First-principles data

* monoclinic BiPaPuO6 [C2/m, no. 12]: HSE06 hybrid DFT volume 13.4 Å³/atom
* monoclinic Cr2MnGe [P21/m, no. 11]: r2SCAN meta-GGA (remark: the magnetic order is undecided) largest atomic moment 3.70 μB, magnetisation 0.00 T, size of the spin polarisation at Fermi level 0.00 %